First-principles data

ordered GaSb$_{0.5}$P$_{0.5}$ [Pmc2$_{1}$, No. 26] by DFT (r2SCAN) -> bulk modulus K 67 GPa
ordered In$_{0.4}$Ga$_{0.6}$P [Imm2, No. 44] by MACE-MPA-0 (machine-learned potential) -> bulk modulus K 74 GPa
Pd$_{5}$Cu [P4/mmm, No. 123] by MACE-MPA-0 (machine-learned potential) -> bulk modulus K 140 GPa
SnTe3 [Cmcm] by r2SCAN+rVV10 -> bulk modulus K 39 GPa
Ga$_{3}$Sc$_{5}$N$_{7}$P [P3m1, No. 156] by SevenNet-0 (machine-learned potential) -> bulk modulus K 132 GPa
Ru$_{2}$Co$_{2}$Ni [I4mm, No. 107] by DFT-PBEsol -> bulk modulus K 253 GPa
Mg$_{2}$NiO$_{4}$ [Cmmm, No. 65] by MACE-MPA-0 (machine-learned potential) -> bulk modulus K 108 GPa
MgNa$_{2}$SiSe$_{4}$ [I$\bar{4}$2m, No. 121] by DFT-PBEsol -> bulk modulus K 33 GPa
Ba$_{2}$ZrTiN$_{4}$ [P4mm, No. 99] by PET-MAD-S 1.6 (machine-learned potential) -> bulk modulus K 104 GPa
MgZrPdZn [F$\bar{4}$3m, No. 216] by PET-OMat-S (machine-learned potential) -> bulk modulus K 103 GPa
HfBi2Sb [Cmc21] by DFT-PBEsol -> bulk modulus K 75 GPa
K4CdZnSn2 [C2/m] by DFT-PBEsol -> bulk modulus K 16 GPa
Hf$_{2}$Ni$_{4}$ZnAl [P$\bar{3}$m1, No. 164] by hybrid DFT (HSE06) -> bulk modulus K 161 GPa
Pd3Si4 [C2/m] by SevenNet-0 (machine-learned potential) -> bulk modulus K 136 GPa
Hf$_{4}$NbMoN$_{6}$ [Amm2, No. 38] by DFT (r2SCAN) -> bulk modulus K 288 GPa
CuAl$_{3}$As$_{2}$Se$_{2}$ [P$\bar{4}$m2, No. 115] by PET-OMat-S (machine-learned potential) -> bulk modulus K 65 GPa
Bi$_{2}$SbSe$_{4}$ [Imma, No. 74] by PET-OMat-S (machine-learned potential) -> bulk modulus K 41 GPa
Hf2O [P-3m1] by DFT (r2SCAN) -> bulk modulus K 193 GPa
MgHgGe$_{2}$P$_{4}$ [I$\bar{4}$, No. 82] by DFT (r2SCAN) -> bulk modulus K 74 GPa
CdMgSeTe [R3m] by DFT-PBEsol -> bulk modulus K 43 GPa
Hf$_{4}$FeGa [P4/mcc, No. 124] by SevenNet-0 (machine-learned potential) -> bulk modulus K 116 GPa
MnCo$_{2}$Si [Fm$\bar{3}$m, No. 225], fixed MnRh$_{2}$Si cell by DFT (r2SCAN) -> bulk modulus K 70 GPa
Ac$_{2}$NOCl [P3m1, No. 156] by DFT-PBEsol -> bulk modulus K 65 GPa
CoZnAl$_{2}$ [Cmcm, No. 63] by DFT (r2SCAN) -> bulk modulus K 117 GPa
CdTe$_{2}$O$_{5}$ [C2/c, No. 15] by SevenNet-l3i5+D3(BJ) (machine-learned potential) -> bulk modulus K 53 GPa
Zr$_{4}$FeNi [I422, No. 97] by PET-OMat-S (machine-learned potential) -> bulk modulus K 106 GPa
Zr$_{4}$Si$_{2}$CN [P$\bar{3}$m1, No. 164] by DFT-PBEsol -> bulk modulus K 170 GPa
TiMnRhGe [F-43m] by BEEF-vdW -> bulk modulus K 199 GPa
Al5IrNiCo2Ru [Amm2] by MACE-MPA-0 (machine-learned potential) -> bulk modulus K 200 GPa
W$_{8}$Al [Immm, No. 71] by SevenNet-0 (machine-learned potential) -> bulk modulus K 287 GPa
Sr2CuMnO3Se [P4/nmm] by MACE-MPA-0 (machine-learned potential) -> bulk modulus K 64 GPa
MgCuGaTe$_{3}$ [Cm, No. 8] by hybrid DFT (HSE06) -> bulk modulus K 45 GPa